Simulation summary

Within DLPNO-CCSD(T)/CBS//B3LYP-D4 plus ωB97M-V/SMD solvation, hydrolytic Si–N scission by the acid H$_3$O⁺(aq) in a Si(NH$_2$)(OH)$_2$-NHSiH$_3$ cluster representing silicon nitride (3 added explicit waters, c(etchant) = 1 mol/L, along the associative path) (remark: this method missed its lab check) is found to have a G$_{rel}$ of the reactant complex (RC) at 25 °C, with the infinitely separated reactants set to zero of -12.5 kJ/mol, a free energy of the Si–O bond-forming transition state TS1 relative to the isolated reactants at 25 °C of 6.6 kJ/mol, a ΔG of the first intermediate (adduct) vs. separated reactants at 25 °C of -5.5 kJ/mol, a ΔG(separated reactants → adduct Int2) at 25 °C of 10.3 kJ/mol, a Gibbs free energy change at 25 °C from the isolated reactants to the third transition state (transfer of hydrogen) of 11.8 kJ/mol and a relative free energy ΔG of the adduct INT3 at 25 °C with the separated reactants as reference of -41.1 kJ/mol.
Within LC-ωPBE-D3(BJ)/SMD//B3LYP-D4, the aqueous cleavage of the Si-Si bond of SiH2(OH)-Si(SiH3)(GeH3)2 (a cluster model of SiGe) by F⁻ (3 further explicit waters, etchant at 1 mol/L, associative path) (remark: this method missed its lab check) is found to have a G$_{rel}$ of the reactant complex (RC) at 25 °C, with the infinitely separated reactants set to zero of 25.9 kJ/mol, a free energy of the Si–F bond-forming transition state TS1 relative to the isolated reactants at 25 °C of 54.7 kJ/mol, a ΔG of the first intermediate (adduct) vs. separated reactants at 25 °C of 38.2 kJ/mol, a ΔG$_{TS2}$ (Si-Si breaking, T = 25 °C, relative to the free reactants) of 72.8 kJ/mol, a ΔG(separated reactants → Int2) at 25 °C, with the bond cleaved and a new substituent on the central atom of 48.0 kJ/mol and a Gibbs free energy change at 25 °C from the isolated reactants to the third transition state (transfer of hydrogen) of 47.8 kJ/mol.
Within PBE0-D3(BJ)/SMD//B3LYP-D4, the HF-induced splitting of the Si–N bond in a water-solvated silicon nitride cluster (Si(NH$_2$)$_2$F-NHSiH$_3$) (4 added explicit waters, c(etchant) = 1 mol/L, along the associative path) (remark: this method missed its lab check) is found to have a G$_{rel}$ of the reactant complex (RC) at 25 °C, with the infinitely separated reactants set to zero of 9.8 kJ/mol, a free energy of the Si–F bond-forming transition state TS1 relative to the isolated reactants at 25 °C of 21.4 kJ/mol, a ΔG of the first intermediate (adduct) vs. separated reactants at 25 °C of -42.1 kJ/mol, a Gibbs energy at 25 °C of the second transition state, where the silicon–oxygen bond forms, referenced to infinitely separated reactants of 17.3 kJ/mol, a ΔG(separated reactants → adduct Int2) at 25 °C of 10.1 kJ/mol and a Gibbs free energy of TS3 (2 H transfers) relative to the separated reactants at 25 °C of 6.3 kJ/mol.
the Si-N hydrolysis reaction, assisted by H$_2$PO$_4$⁻, in aqueous etching of silicon nitride (modeled as a Si(NH$_2$)$_2$F-NHSiH$_3$ cluster) (3 added explicit waters, c(etchant) = 1 mol/L, along the associative path) was studied in PBE0-D3(BJ)/SMD//B3LYP-D4 (remark: this method missed its lab check), where its G$_{rel}$ of the reactant complex (RC) at 25 °C, with the infinitely separated reactants set to zero equals 5.3 kJ/mol, its free energy of the Si–O bond-forming transition state TS1 relative to the isolated reactants at 25 °C equals 34.2 kJ/mol, its ΔG of the first intermediate (adduct) vs. separated reactants at 25 °C equals 15.3 kJ/mol, its ΔG(separated reactants → adduct Int2) at 25 °C equals 3.2 kJ/mol, its relative free energy ΔG of the adduct INT3 at 25 °C with the separated reactants as reference equals -36.5 kJ/mol and its free energy of the H-transfer transition state TS4 relative to the isolated reactants at 25 °C equals -34.1 kJ/mol.
the aqueous cleavage of the Zn-O bond of Zn(OH)(H2O)2-OGa(OH)2(H2O) (a cluster model of an oxide of In, Ga, Zn or Sn, such as IGZO or ITO) by HF with H3O⁺ (3 additional explicit water molecules, 1 M preassociated etchant, incoming ligand binds to the metal first) was studied in PBE0-D3(BJ)/SMD//B3LYP-D4 (remark: this method missed its lab check; includes the metal's uptake of water; the metal may hold too few waters; forms with a further bridge, which can be much lower, were left out), where its G$_{rel}$ of the reactant complex (RC) at 25 °C, with the infinitely separated reactants set to zero equals -67.4 kJ/mol, its free energy of the Zn–F bond-forming transition state TS1 relative to the isolated reactants at 25 °C equals -44.5 kJ/mol, its ΔG of the intermediate vs. separated reactants (bond intact, new ligand other than H2O on the metal, 25 °C) equals -65.3 kJ/mol, its ΔG‡(TS2) with respect to the separated reactants for Zn–O bond scission at 25 °C equals -49.9 kJ/mol and its Gibbs free energy change from the separated reactants to the product complex at 25 °C equals -63.3 kJ/mol.
Si–O bond cleavage in Si(OH)$_3$-OAs(OH)$_2$ (a cluster model of As-doped oxide) by OH⁻ in aqueous solution (3 added explicit waters, c(etchant) = 1 mol/L, along the associative path) was studied in ωB97M-V/C-PCM//B3LYP-D4 (remark: this method missed its lab check), where its G$_{rel}$ of the reactant complex (RC) at 25 °C, with the infinitely separated reactants set to zero equals -33.9 kJ/mol, its Gibbs free energy of the first transition state (Si-O bond formation and H transfer) relative to the separated reactants at 25 °C equals 8.5 kJ/mol, its ΔG$_{IM}$ relative to the sum of the isolated reactants (adduct intermediate, T = 25 °C) equals -7.4 kJ/mol, its ΔG‡(TS2) with respect to the separated reactants for Si–O bond scission at 25 °C equals 5.6 kJ/mol and its Gibbs free energy change from the separated reactants to the product complex at 25 °C equals -25.0 kJ/mol.
hydrolytic cleavage of the silicon–nitrogen bond of the SiCN model compound Si(OH)$_3$-NHCH$_3$ facilitated by aqueous H$_3$PO$_4$ (3 added explicit waters, c(etchant) = 1 mol/L, along the associative path) was studied in r2SCAN-D4/SMD//B3LYP-D4 (remark: this method missed its lab check), where its G$_{rel}$ of the reactant complex (RC) at 25 °C, with the infinitely separated reactants set to zero equals -26.5 kJ/mol, its free energy of the Si–O bond-forming transition state TS1 relative to the isolated reactants at 25 °C equals -7.0 kJ/mol, its ΔG of the first intermediate (adduct) vs. separated reactants at 25 °C equals -24.1 kJ/mol, its ΔG(separated reactants → adduct Int2) at 25 °C equals -28.1 kJ/mol, its Gibbs energy ΔG of the Si–N bond-breaking transition state TS3 at 25 °C referenced to infinitely separated reactants equals -6.4 kJ/mol and its Gibbs free energy change from the separated reactants to the product complex at 25 °C equals -95.5 kJ/mol.
Within LC-ωPBE-D3(BJ)/SMD//B3LYP-D4, the aqueous cleavage of the Si-H bond of Si(SiH3)(SnH3)(OH)-H (a cluster model of SiGeSn) by water (3 further explicit waters, in pure water, direct path with no adduct) (remark: this method missed its lab check) is found to have a G$_{rel}$ of the reactant complex (RC) at 25 °C, with the infinitely separated reactants set to zero of 12.1 kJ/mol, an activation free energy ΔG‡ for Si–H scission with Si–O bond formation and 3 H transfers at 25 °C (referenced to infinitely separated reactants) of 113.2 kJ/mol and a Gibbs free energy change from the separated reactants to the product complex at 25 °C of -61.9 kJ/mol.
aqueous H$_2$O$_2$ oxidation of the Si-C bond in a SiF$_3$-CH$_3$ cluster representing low-k SiCOH (reactants plus 3 explicit H2O, etchant conc. 1 M, multistep oxidative route) was studied in DLPNO-CCSD(T)/CBS//B3LYP-D4 plus ωB97M-V/SMD solvation (remark: this method missed its lab check), where its G$_{rel}$ of the reactant complex (RC) at 25 °C, with the infinitely separated reactants set to zero equals 31.6 kJ/mol, its ΔG$_{IM}$ relative to the sum of the isolated reactants (adduct intermediate, T = 25 °C) equals 64.8 kJ/mol, its Gibbs energy of the second transition state relative to the separated reactants (C-O forms, Si-C breaks and O-O breaks, 25 °C) equals 135.4 kJ/mol and its Gibbs free energy change from the separated reactants to the product complex at 25 °C equals -304.0 kJ/mol.
the aqueous cleavage of the Si-Si bond of SiH2(SiH3)-SiH3 (a cluster model of silicon) by OH⁻ (3 further explicit waters, etchant at 1 mol/L, associative path) was studied in PBE0-D3(BJ)/SMD//B3LYP-D4 (remark: this method missed its lab check), where its G$_{rel}$ of the reactant complex (RC) at 25 °C, with the infinitely separated reactants set to zero equals 32.9 kJ/mol, its free energy of the Si–O bond-forming transition state TS1 relative to the isolated reactants at 25 °C equals 52.3 kJ/mol, its ΔG of the first intermediate (adduct) vs. separated reactants at 25 °C equals 40.2 kJ/mol, its ΔG$_{TS2}$ (Si-Si breaking, T = 25 °C, relative to the free reactants) equals 58.5 kJ/mol, its ΔG(separated reactants → Int2) at 25 °C, with the bond cleaved and a new substituent on the central atom equals 45.0 kJ/mol and its Gibbs free energy change from the separated reactants to the product complex at 25 °C equals -43.3 kJ/mol.
the hydrolysis in liquid water of the Si–C linkage of a SiF$_3$-CH$_3$ cluster representing a low-dielectric-constant organosilicate (2 additional explicit water molecules, pure water, associative mechanism) was studied in ωB97M-V/SMD//B3LYP-D4 (remark: this method missed its lab check), where its G$_{rel}$ of the reactant complex (RC) at 25 °C, with the infinitely separated reactants set to zero equals 25.6 kJ/mol, its free energy of the Si–O bond-forming transition state TS1 relative to the isolated reactants at 25 °C equals 30.6 kJ/mol, its ΔG of the first intermediate (adduct) vs. separated reactants at 25 °C equals 25.8 kJ/mol, its Gibbs energy ΔG of transition state 2 (transfer of hydrogen) relative to the infinitely separated reactants at 25 °C equals 49.8 kJ/mol, its ΔG(separated reactants → adduct Int2) at 25 °C equals 46.2 kJ/mol and its Gibbs energy of the third transition state relative to the separated reactants (Si-C breaks and 2 H transfers, 25 °C) equals 157.6 kJ/mol.
the aqueous cleavage of the In-N bond of In(OH)F(H2O)-NHIn(OH)2(H2O) (a cluster model of InN) by F⁻ (3 further explicit waters, etchant at 1 mol/L, a path on which the metal first binds the new group) was studied in LC-ωPBE-D3(BJ)/SMD//B3LYP-D4 (remark: this method missed its lab check; includes the metal's uptake of water; the metal may hold too few waters; forms with a further bridge, which can be much lower, were left out), where its G$_{rel}$ of the reactant complex (RC) at 25 °C, with the infinitely separated reactants set to zero equals -4.4 kJ/mol, its free energy of the In–F bond-forming transition state TS1 relative to the isolated reactants at 25 °C equals 25.6 kJ/mol, its ΔG of the intermediate vs. separated reactants (bond intact, new ligand other than H2O on the metal, 25 °C) equals -11.6 kJ/mol, its ΔG‡(TS2) with respect to the separated reactants for In–N bond scission at 25 °C equals 55.0 kJ/mol and its Gibbs free energy change from the separated reactants to the product complex at 25 °C equals -13.9 kJ/mol.
the aqueous cleavage of the Si-H bond of Si(SiH3)(CH3)(OH)-H (a cluster model of silicon with carbon) by HF (3 further explicit waters, etchant at 1 mol/L, associative path) was studied in LC-ωPBE-D3(BJ)/SMD//B3LYP-D4 (remark: this method missed its lab check), where its G$_{rel}$ of the reactant complex (RC) at 25 °C, with the infinitely separated reactants set to zero equals 20.8 kJ/mol, its ΔG$_{IM}$ relative to the sum of the isolated reactants (adduct intermediate, T = 25 °C) equals 69.4 kJ/mol, its free energy of the second transition state (Si–H bond breaking and hydrogen transfer) with respect to the isolated reactants at 25 °C equals 74.5 kJ/mol and its Gibbs free energy change from the separated reactants to the product complex at 25 °C equals -74.6 kJ/mol.
the aqueous PO(OH)$_2$-OPO(OH)$_2$ + HF reaction (P–O cleavage, cluster model of phosphosilicate glass) (3 added explicit waters, c(etchant) = 1 mol/L, along the associative path) was studied in ωB97M-V/SMD//B3LYP-D4 (remark: this method missed its lab check), where its G$_{rel}$ of the reactant complex (RC) at 25 °C, with the infinitely separated reactants set to zero equals -19.3 kJ/mol, its Gibbs free energy of the first transition state (P-F bond formation and H transfer) relative to the separated reactants at 25 °C equals 60.4 kJ/mol, its ΔG of the first intermediate (adduct) vs. separated reactants at 25 °C equals 34.6 kJ/mol, its ΔG(separated reactants → adduct Int2) at 25 °C equals 10.3 kJ/mol, its TS3 free energy vs. free reactants (H transfer with P-O bond rupture, 25 °C) equals 14.2 kJ/mol and its Gibbs free energy change from the separated reactants to the product complex at 25 °C equals -46.9 kJ/mol.
the H$_2$SO$_4$-induced splitting of the Si–N bond in a water-solvated silicon nitride cluster (Si(OH)$_3$-NHSiH$_3$) (associative mechanism, 3 additional explicit waters, preformed etchant complex at 1 mol/L) was studied in ωB97M-V/C-PCM//B3LYP-D4 (remark: this method missed its lab check), where its G$_{rel}$ of the reactant complex (RC) at 25 °C, with the infinitely separated reactants set to zero equals -6.7 kJ/mol, its free energy of the Si–O bond-forming transition state TS1 relative to the isolated reactants at 25 °C equals 23.0 kJ/mol, its ΔG$_{IM}$ relative to the sum of the isolated reactants (adduct intermediate, T = 25 °C) equals 1.2 kJ/mol, its ΔG‡(TS2) with respect to the separated reactants for Si–N bond scission at 25 °C equals 15.5 kJ/mol and its Gibbs free energy change from the separated reactants to the product complex at 25 °C equals -56.9 kJ/mol.
Within ωB97M-V/SMD//B3LYP-D4, the aqueous cleavage of the Ge-H bond of GeH(GeH3)2-H (a cluster model of germanium) by HF2⁻ (1 further explicit water, etchant at 1 mol/L, direct path with no adduct) (remark: this method missed its lab check; with so few waters the separated reactants lie too high, so the etchant seems too reactive) is found to have a G$_{rel}$ of the reactant complex (RC) at 25 °C, with the infinitely separated reactants set to zero of 32.1 kJ/mol, a ΔG(separated reactants → TS) at 25 °C for Ge–H rupture accompanied by Ge–F formation and H transfer of 134.6 kJ/mol and a Gibbs free energy change from the separated reactants to the product complex at 25 °C of 22.8 kJ/mol.
Within PBE0-D3(BJ)/SMD//B3LYP-D4, the cleavage of the Si–Ge bond by aqueous F⁻ in the SiH$_2$F-GeH$_3$ cluster model of SiGe (3 added explicit waters, c(etchant) = 1 mol/L, along the associative path) (remark: this method missed its lab check) is found to have a G$_{rel}$ of the reactant complex (RC) at 25 °C, with the infinitely separated reactants set to zero of 38.6 kJ/mol, a ΔG of the first intermediate (adduct) vs. separated reactants at 25 °C of 5.6 kJ/mol, a ΔG(separated reactants → adduct Int2) at 25 °C of 47.8 kJ/mol, a Gibbs energy ΔG of the Si–Ge bond-breaking transition state TS3 at 25 °C referenced to infinitely separated reactants of 53.6 kJ/mol, a Gibbs energy at 25 °C of the third reaction intermediate (bond broken, new group bonded to the center) minus that of the separated reactants of 29.6 kJ/mol and a free energy of the H-transfer transition state TS4 relative to the isolated reactants at 25 °C of 33.7 kJ/mol.
the aqueous cleavage of the Si-Si bond of Si(SiH3)2F-SiH3 (a cluster model of silicon) by OH⁻ (3 further explicit waters, etchant at 1 mol/L, associative path) was studied in DLPNO-CCSD(T)/CBS//B3LYP-D4 plus ωB97M-V/SMD solvation (remark: this method missed its lab check), where its G$_{rel}$ of the reactant complex (RC) at 25 °C, with the infinitely separated reactants set to zero equals 24.9 kJ/mol, its ΔG of the first intermediate (adduct) vs. separated reactants at 25 °C equals -4.5 kJ/mol, its ΔG(separated reactants → Int2) at 25 °C, with the bond cleaved and a new substituent on the central atom equals 11.4 kJ/mol, its Gibbs free energy change at 25 °C from the isolated reactants to the third transition state (transfer of hydrogen) equals 17.3 kJ/mol and its Gibbs free energy change from the separated reactants to the product complex at 25 °C equals -102.6 kJ/mol.
Within ωB97M-V/SMD//B3LYP-D4, the solution-phase oxidation by HO$_2$⁻ of the Ge–Si linkage in GeH$_2$(OH)–SiH$_3$ (a cluster mimicking SiGe, with water as solvent) (reactants plus 3 explicit H2O, etchant conc. 1 M, multistep oxidative route) (remark: this method missed its lab check) is found to have a G$_{rel}$ of the reactant complex (RC) at 25 °C, with the infinitely separated reactants set to zero of 14.4 kJ/mol, a Gibbs free energy of the first transition state (Si-O bond formation and H transfer) relative to the separated reactants at 25 °C of 29.5 kJ/mol, a Gibbs energy of the uncleaved intermediate referenced to infinitely separated reactants at 25 °C of 10.4 kJ/mol, a Gibbs energy of the second transition state relative to the separated reactants (Ge-O forms, Ge-Si breaks and O-O breaks, 25 °C) of 33.6 kJ/mol and a Gibbs free energy change from the separated reactants to the product complex at 25 °C of -451.7 kJ/mol.
H$_3$O⁺-promoted acid hydrolysis of the B–O bond of the B(OH)F–OSi(OH)$_3$ cluster in water (model of borosilicate glass) (3 added explicit waters, c(etchant) = 1 mol/L, along the associative path) was studied in PBE0-D3(BJ)/SMD//B3LYP-D4 (remark: this method missed its lab check; probably too high, as the hydronium must stay beside the bond), where its G$_{rel}$ of the reactant complex (RC) at 25 °C, with the infinitely separated reactants set to zero equals 22.6 kJ/mol, its free energy of the B–O bond-forming transition state TS1 relative to the isolated reactants at 25 °C equals 44.1 kJ/mol, its ΔG of the first intermediate (adduct) vs. separated reactants at 25 °C equals 26.4 kJ/mol, its ΔG‡ of TS2 (2 H transfers) measured from the separated reactants at 25 °C equals 47.1 kJ/mol, its ΔG(separated reactants → adduct Int2) at 25 °C equals 43.4 kJ/mol and its Gibbs energy ΔG of the B–O bond-breaking transition state TS3 at 25 °C referenced to infinitely separated reactants equals 56.2 kJ/mol.
the HCl-induced splitting of the Si–N bond in a water-solvated silicon nitride cluster (Si(NH$_2$)$_3$-NHSiH$_3$) (associative mechanism, 3 additional explicit waters, preformed etchant complex at 1 mol/L) was studied in PBE0-D3(BJ)/SMD//B3LYP-D4 (remark: this method missed its lab check), where its G$_{rel}$ of the reactant complex (RC) at 25 °C, with the infinitely separated reactants set to zero equals -37.6 kJ/mol, its free energy of the Si–Cl bond-forming transition state TS1 relative to the isolated reactants at 25 °C equals 31.1 kJ/mol, its ΔG$_{IM}$ relative to the sum of the isolated reactants (adduct intermediate, T = 25 °C) equals 24.1 kJ/mol, its ΔG‡(TS2) with respect to the separated reactants for Si–N bond scission at 25 °C equals 32.8 kJ/mol and its Gibbs free energy change from the separated reactants to the product complex at 25 °C equals -42.2 kJ/mol.
Si–H bond cleavage in Si(OH)F$_2$-H by H2O in aqueous solution (3 additional explicit water molecules, pure water, associative mechanism) was studied in r2SCAN-D4/SMD//B3LYP-D4 (remark: this method missed its lab check), where its G$_{rel}$ of the reactant complex (RC) at 25 °C, with the infinitely separated reactants set to zero equals 9.2 kJ/mol, its free energy of the Si–O bond-forming transition state TS1 relative to the isolated reactants at 25 °C equals 21.0 kJ/mol, its ΔG$_{IM}$ relative to the sum of the isolated reactants (adduct intermediate, T = 25 °C) equals 15.7 kJ/mol, its Gibbs free energy of TS2 (Si–H cleavage and 3 H transfers) relative to the separated reactants at 25 °C equals 52.9 kJ/mol and its Gibbs free energy change from the separated reactants to the product complex at 25 °C equals -88.9 kJ/mol.
the aqueous cleavage of the Si-O bond of SiF3-OSO2OH (a cluster model of SiO2 in sulfuric acid) by HF with H3O⁺ (associative mechanism, 3 additional explicit waters, preformed etchant complex at 1 mol/L) was studied in LC-ωPBE-D3(BJ)/SMD//B3LYP-D4 (remark: this method missed its lab check), where its G$_{rel}$ of the reactant complex (RC) at 25 °C, with the infinitely separated reactants set to zero equals -5.4 kJ/mol, its Gibbs free energy of the first transition state (Si-F bond formation and H transfer) relative to the separated reactants at 25 °C equals 14.7 kJ/mol, its ΔG$_{IM}$ relative to the sum of the isolated reactants (adduct intermediate, T = 25 °C) equals -18.6 kJ/mol and its Gibbs free energy change from the separated reactants to the product complex at 25 °C equals -28.8 kJ/mol.
Within LC-ωPBE-D3(BJ)/SMD//B3LYP-D4, the aqueous cleavage of the Si-O bond of Si(CH3)-O at a corner of the cage Si4O6, whose other corners bear H (a cluster model of a low-k organosilicate) by acid hydrolysis with H3O⁺ (1 M etchant, +3 explicit H2O, direct reaction, no adduct formed) (remark: this method missed its lab check; probably too high, as the hydronium must stay beside the bond) is found to have a G$_{rel}$ of the reactant complex (RC) at 25 °C, with the infinitely separated reactants set to zero of 34.3 kJ/mol, a G(TS) − G(separated reactants) at 25 °C for forming Si-O, breaking Si-O and transferring 2 H of 76.6 kJ/mol and a Gibbs free energy change from the separated reactants to the product complex at 25 °C of -15.8 kJ/mol.